crystal	space group	system	theory	remark	energy of substitution [eV]
hP12-WB2	P63/mmc	F substituting for B (site 3 of 3), 1 in 32	PBEsol	-	1.8
V4InC2As	P-6m2	titanium substituting for vanadium (site 2 of 2), 1 in 16	SOGGA	-	-0.6
Mn2SnS4	Cmmm	nitrogen substituting for sulfur (5-fold site), 1 in 16	r2SCAN	-	2.8
BaMgLaRuO6	I-4	Cs substituting for Ba, 1 in 4	r²SCAN+rVV10	not the ground state	5.5
Cs3RbCd2Pb2	Pm	In substituting for Pb (site 2 of 2), 1 in 8	PET-OMat-S (machine-learned potential)	-	0.5
Y3Zn4Al7	C2/m	mercury substituting for zinc (9-fold site), 1 in 12	BEEF-vdW	doubtful: it includes the strain energy of another functional's geometry	0.7
Nb6SnS8	P-3	selenium substituting for sulfur (4-fold site), 1 in 24	N12	doubtful: it includes the strain energy of another functional's geometry	0.4
ZrSn3S6Se2	P3m1	arsenic substituting for sulfur (site 4 of 6), 1 in 18	MACE-MPA-0+D3(BJ) (machine-learned potential)	-	1.6
Sc3Se	Pnma	In substituting for Sc (14-fold site), 1 in 24	HSE06	-	0.1
Ga3Al3As2Sb4	Pmm2	C substituting for As, 1 in 8	PBEsol	doubtful	2.2
CaMnGe2O7	C2	lead substituting for germanium, 1 in 6	LDA	doubtful: it includes the strain energy of another functional's geometry	3.4
fluorite-type PtSn2	-	chromium substituting for platinum, 1 in 8	LDA	-	2.2
YSc2Pd4In	R-3m	hafnium substituting for yttrium, 1 in 4	AM05	doubtful: it includes the strain energy of another functional's geometry	0.0
TaB2	P-3m1	barium substituting for tantalum, 1 in 18	PBEsol	-	7.1
Mg9In4	I4/m	Ca substituting for Mg (site 3 of 3), 1 in 27	PET-OMAD-S (machine-learned potential)	-	-0.3
Ba2Ag2Se3	P-1	nickel substituting for silver (site 2 of 2), 1 in 8	MACE-MPA-0 (machine-learned potential)	-	1.0
Mg2SiO4	P-3m1	iridium substituting for magnesium (site 1 of 2), 1 in 12	MS2	doubtful: it includes the strain energy of another functional's geometry	8.6
LiSc2NbN4	Fmm2	carbon substituting for nitrogen (next to 1 Li, 1 Nb and 4 Sc), 1 in 16	rVV10	doubtful: it includes the strain energy of another functional's geometry	3.8
Ir2NiCu2Al3	Cmm2	platinum substituting for nickel, 1 in 4	SevenNet-0 (machine-learned potential)	-	-0.6
TiMnRuAl	F-43m	Mo substituting for Mn, 1 in 8	optPBE-vdW	doubtful: it includes the strain energy of another functional's geometry	1.0
Mg9LaSc2	C2/m	Ti substituting for Sc, 1 in 6	PBEsol	-	1.1
wolframite-type MgWO4	P2/c	Br substituting for O (next to 1 W), 1 in 16	r²SCAN+D3(BJ)	-	5.1
Mg2Pd8Zn	P4/mmm	Pt substituting for Pd (site 1 of 3), 1 in 32	r²SCAN+SOC	doubtful: it includes the strain energy of another functional's geometry	-0.2
Na2CdSTe	P3m1	Hg substituting for Cd, 1 in 9	PBEsol+D3(BJ)	doubtful: it includes the strain energy of another functional's geometry	0.4
TiNb2C2	C2/c	silver substituting for titanium, 1 in 6	HSE06	-	4.6
Y2Pd6P3	P31m	arsenic substituting for phosphorus, 1 in 9	PET-OMat-S (machine-learned potential)	-	0.5
Ag5Cu4	R3	Cd substituting for Ag (site 1 of 3), 1 in 20	PBEsol	-	-0.2
Y4AsSe3	I4/mmm	Zr substituting for Y (next to 2 As and 4 Se), 1 in 16	HSE06	doubtful: it includes the strain energy of another functional's geometry	1.8
LaScTl2Se4	P2/m	tin substituting for scandium, 1 in 4	r²SCAN+SOC	doubtful: it includes the strain energy of another functional's geometry	4.1
HfWSi	Pnma	arsenic substituting for silicon, 1 in 8	SCAN+rVV10	doubtful: it includes the strain energy of another functional's geometry	0.4
stannite Cu2HgSnTe4	-	vanadium substituting for copper, 1 in 8	PBEsol	doubtful	1.0
Co	Fm-3m	antimony substitutional, 1 in 27	PBEsol	-	0.4